First-principles data

Calculations on trigonal intermetallic Co2PtNiCu4 (P3m1) with EAM (force field) yield a Voigt–Reuss–Hill shear modulus of 52.07 GPa, a Hill Young's modulus E_H of 139.4 GPa, an elastic stiffness c11 of 230.5 GPa, an elastic stiffness c12 of 133.7 GPa, an elastic stiffness c13 of 82.00 GPa and an elastic stiffness c33 of 244.7 GPa.

Calculations on rhombohedral Sr2BaSi3O9 (R3m) with rigid-ion Morse (force field) yield a Voigt–Reuss–Hill shear modulus of 64.84 GPa, a Hill Young's modulus E_H of 169.2 GPa, a highest phonon frequency at q = 0 for the cell used in the calculation of 942.2 cm⁻¹, a formation energy referenced to the R-3m phases of BaSiO3 and SrSiO3 of 8.095 meV/atom, a Poisson's ratio ν_H in the Hill approximation of 0.305 and a polycrystalline longitudinal sound velocity of 6.721 km s⁻¹.

Calculations on cubic Ge3N4 (I-43d) with DFT (PBEsol) yield a Voigt–Reuss–Hill shear modulus of 100.4 GPa, a Hill Young's modulus E_H of 256.0 GPa, an elastic stiffness c11 of 262.9 GPa, an elastic stiffness c12 of 153.0 GPa, an elastic stiffness c44 of 150.2 GPa and a Poisson's ratio ν_H in the Hill approximation of 0.275. Measurements on Ge3N4 (γ, spinel, Fd-3m) find a shear modulus of 141 GPa (nanoindentation).

With SevenNet-0 (machine-learned potential), we obtain for monoclinic intermetallic Mg5Pd6Sn (P2/m) (remark: doubtful) a Voigt–Reuss–Hill shear modulus of 18.05 GPa, a Hill Young's modulus E_H of 51.03 GPa, a Poisson's ratio ν_H in the Hill approximation of 0.413, a polycrystalline longitudinal sound velocity of 4.079 km s⁻¹, a transverse wave speed c_T in a polycrystalline solid of 1.566 km s⁻¹ and a θ_D from elastic constants of 207.6 K.

With DFT (PBEsol), we obtain for CuAu-type InCuS2 a Voigt–Reuss–Hill shear modulus of 26.50 GPa, a Hill Young's modulus E_H of 71.29 GPa, an elastic stiffness c11 of 124.4 GPa, an elastic stiffness c12 of 41.57 GPa and an elastic stiffness c13 of 65.08 GPa.

Calculations on monoclinic intermetallic VIrRhCo (P2/m) with SevenNet-l3i5 (machine-learned potential) yield a Voigt–Reuss–Hill shear modulus of 115.6 GPa, a Hill Young's modulus E_H of 299.6 GPa, a Poisson's ratio ν_H in the Hill approximation of 0.295, a polycrystalline longitudinal sound velocity of 5.570 km s⁻¹, a transverse wave speed c_T in a polycrystalline solid of 3.003 km s⁻¹ and a θ_D from elastic constants of 423.2 K.

Calculations on tetragonal intermetallic BaMg2AgGa (I4mm) with MACE-MPA-0 (machine-learned potential) yield a Voigt–Reuss–Hill shear modulus of 17.38 GPa, a Hill Young's modulus E_H of 44.51 GPa, an elastic stiffness c11 of 52.08 GPa, an elastic stiffness c12 of 19.90 GPa, an elastic stiffness c13 of 28.04 GPa and an elastic stiffness c33 of 48.18 GPa.

With PET-OMat-S (machine-learned potential), we obtain for Y3SnTe2 (Immm) a Voigt–Reuss–Hill shear modulus of 29.41 GPa, a Hill Young's modulus E_H of 75.32 GPa and a Poisson's ratio ν_H in the Hill approximation of 0.281.